DFT results

crystal	space group	system	functional	remark	result	measured
chalcopyrite In0.5Ga0.5P	-	Mg_Ga	r2SCAN with HSE06 band edges	-	acceptor level (0/−) above E_v 0.04 eV; acceptor level (0/−) below E_c 1.93 eV	-
monoclinic K2AgAs3Se6	P2_1/c	As_Ag	HSE06	further charges may be stable	transition level (2+/0) above E_v 0.75 eV; transition level (2+/0) below E_c 1.39 eV	-
β-Si3N4	P6_3/m	(Si_N + Mg_Si) complex	HSE06	-	transition level (3+/+) above E_v 1.98 eV; transition level (3+/+) below E_c 3.79 eV; donor level (+/0) above E_v 3.03 eV; donor level (+/0) below E_c 2.74 eV; acceptor level (0/−) above E_v 3.62 eV; acceptor level (0/−) below E_c 2.15 eV	-
Ca2BiGaO6	P21/c	Ga vacancy	r2SCAN with HSE06 band edges	further charges may be stable	transition level (+/3−) above E_v 1.71 eV; transition level (+/3−) below E_c 1.03 eV	-
tetragonal Ag2AlBSe4	I-4	Vac_Ag, 2c position, (x, y, z) = (0, 0.5, 0.25)	DD-RSH-CAM	-	acceptor level (0/−) above E_v 0.12 eV; acceptor level (0/−) below E_c 2.67 eV	-
rhombohedral ordered Cd0.8Zn0.2Se	R3m	H_i	r2SCAN+rVV10 with HSE06 band edges	-	transition level (+/−) above E_v 1.26 eV; transition level (+/−) below E_c 0.31 eV	-
cubic ZnIn2S4	Fd-3m	Vac_Zn	r2SCAN with HSE06 band edges	further charges may be stable	transition level (4+/2+) above E_v 0.81 eV; transition level (4+/2+) below E_c 1.55 eV; transition level (2+/2−) above E_v 0.90 eV; transition level (2+/2−) below E_c 1.46 eV	-
triclinic ordered Hf0.875Ti0.125O2	P1	Al_Hf, 1a site at (0.01, 0.52, 0.06)	HSE06	-	transition level (+/−) above E_v 1.14 eV; transition level (+/−) below E_c 3.60 eV	-
orthorhombic LiSi2N3	Cmc2_1	Si_i	r2SCAN with HSE06 band edges	-	double acceptor level (−/2−) above E_v 4.23 eV; double acceptor level (−/2−) below E_c 2.28 eV; triple acceptor level (2−/3−) above E_v 5.62 eV; triple acceptor level (2−/3−) below E_c 0.88 eV	-
monoclinic Ta2O5	Cm	S_O, 2a site at (0.59, 0, 0.37)	DD-RSH-CAM	further charges may be stable	transition level (4+/0) above E_v 2.94 eV; transition level (4+/0) below E_c 2.83 eV	-
cubic antiperovskite Ca3BiN	-	Ca_i	r2SCAN with HSE06 band edges	further charges may be stable	double donor level (2+/+) above E_v 1.02 eV; double donor level (2+/+) below E_c 0.03 eV; donor level (+/0) above E_v 1.04 eV; donor level (+/0) below E_c 0.01 eV	-
tetragonal Ag2BeGeS4	I-4	S_Ge	r2SCAN with HSE06 band edges	-	double acceptor level (−/2−) above E_v 1.90 eV; double acceptor level (−/2−) below E_c 0.75 eV	-
rock-salt BaS	Fm-3m	S_i	HSE06	-	transition level (2+/0) above E_v 0.52 eV; transition level (2+/0) below E_c 2.59 eV; transition level (0/2−) above E_v 2.86 eV; transition level (0/2−) below E_c 0.26 eV	-
KAu(IO3)4	C2	Cl on O's site, site 4c at 0.12 0.82 0.4	r2SCAN with HSE06 band edges	-	donor level (+/0) above E_v 2.62 eV; donor level (+/0) below E_c 1.11 eV; acceptor level (0/−) above E_v 2.91 eV; acceptor level (0/−) below E_c 0.83 eV	-
Ag$_{2}$ZnSnTe$_{4}$	#82	Sm-on-Ag substitution, Wyck. 2c, x/a = 0, y/b = 0.5, z/c = 0.25	r2SCAN+rVV10 with HSE06 band edges	further charges may be stable; 4f levels left out	transition level (2+/0) above E_v 0.56 eV; transition level (2+/0) below E_c 0.32 eV	-
orthorhombic Y2TiO5	Pnma	H_i	r2SCAN with HSE06 band edges	-	transition level (+/−) above E_v 3.62 eV; transition level (+/−) below E_c 1.57 eV	-
tetragonal Zr3SiO8	I-42m	Ni_Zr, Wyckoff position 4d (0, 0.5, 0.25)	r2SCAN with HSE06 band edges	-	double acceptor level (−/2−) above E_v 2.06 eV; double acceptor level (−/2−) below E_c 3.59 eV; triple acceptor level (2−/3−) above E_v 5.36 eV; triple acceptor level (2−/3−) below E_c 0.29 eV	-
tetragonal Sn3O4	P4_2/mbc	Cl_O, at (x, y, z) = (0.33, 0.83, 0.25), Wyckoff 8g	r2SCAN with HSE06 band edges	-	transition level (+/−) above E_v 1.76 eV; transition level (+/−) below E_c 0.60 eV	-
trigonal ordered MoSe1.5S0.5	P3m1	Se_Mo, Wyck. 1b, frac. coords. 1/3 2/3 0.49	HSE06	further charges may be stable	acceptor level (0/−) above E_v 0.79 eV; acceptor level (0/−) below E_c 0.43 eV	-
Ruddlesden-Popper Sr2SnO4	I4/mmm	O_i	HSE06	-	donor level (+/0) above E_v 0.65 eV; donor level (+/0) below E_c 3.85 eV; transition level (0/2−) above E_v 2.58 eV; transition level (0/2−) below E_c 1.93 eV	-
15R-ZnS	-	Fe_Zn, 3a site at (0, 0, 0.27)	HSE06	-	donor level (+/0) above E_v 0.60 eV; donor level (+/0) below E_c 2.82 eV; acceptor level (0/−) above E_v 3.25 eV; acceptor level (0/−) below E_c 0.18 eV	ZnS (phase not stated): defect level above the valence band = 2.01 eV (for Fe, donor (0/+), substitutional on cation site)
orthorhombic LaGaO3	-	Si_Ga	HSE06	further charges may be stable	donor level (+/0) above E_v 5.42 eV; donor level (+/0) below E_c 0.00 eV	-
orthorhombic AsO2	Pnma	F_O, 4c position, (x, y, z) = (0.41, 0.25, 0.44)	HSE06	-	transition level (+/−) above E_v 2.83 eV; transition level (+/−) below E_c 2.70 eV	-
tetragonal Mg2SnSiAs4	I-4	Vac_Si	r2SCAN+rVV10 with HSE06 band edges	-	double donor level (2+/+) above E_v 0.13 eV; double donor level (2+/+) below E_c 1.76 eV; donor level (+/0) above E_v 0.28 eV; donor level (+/0) below E_c 1.61 eV; transition level (0/2−) above E_v 1.48 eV; transition level (0/2−) below E_c 0.41 eV	-